## uranium difluoride dioxide, point defect Se_F in a sheet, site fraction 1/14
BEEF-vdW results
cell spin magnetic moment: 1 μ_B
largest local magnetic moment (spin contribution): 0.515 μ_B

## RhPdNi2Ge2 in P4mm, neutral Pd-on-Ge antisite (next to 4 Ni, 4 Pd and 1 Rh), 24-atom cell, from the pure elements
LDA results
remark: doubtful: it includes the strain energy of another functional's geometry
formation energy E_f: 3.0 eV

## Mg3Ru2PtSn3 in #189, (10-10)-oriented surface, thickness t = 12.9 Å
PBEsol results
work function Φ: 4.1 eV

## CdHgSeTe in #160, (11-20)-oriented surface, thickness t = 8.9 Å
LDA results
E_vac − E_VBM: 5.5 eV

## Hf6FeTe2 in P31m, Cl substituting for Te, 1 in 6
HSE06 results
remark: doubtful: it includes the strain energy of another functional's geometry
ΔE_sub: 2.0 eV

## In2Al in #70
r2SCAN+rVV10 results
remark: doubtful: it includes the strain energy of another functional's geometry
ΔH_f: 0.1 eV/atom

## Ba2CaF6 in #71, (010)-oriented surface, thickness t = 11.9 Å
HISS results
E_vac − E_VBM: 8.7 eV

## Zr2NbTe6 in #12, two-dimensional crystal, 2-layer
vdW-DF2 results
cleavage energy: 0.3 J/m^2

## Y2HfN3 in I4/mmm, Ta substituting for Y, 1 in 10
PET-OMat-S (machine-learned potential) results
ΔE_sub: 1.6 eV

## rock salt titanium(IV) carbide in #225, point defect Cd_Ti, site fraction 1/16
optB86b-vdW results
D(E) averaged from about 0.4 eV below to about 0.4 eV above E_F: 0.234 states/eV per atom

## MgAg2In in #225
r2SCAN results
ΔH_f: -0.2 eV/atom

## RbAcIn2Br6 in #146, point defect Hg_In (site 1 of 2), site fraction 1/6
r2SCAN results
unit-cell parameter a: 8.302 Å
lattice parameter c: 21.22 Å
average distance from the dopant site to its 6 nearest neighbors: 3.211 Å
ΔV/V (per-atom volumes): -1.147 %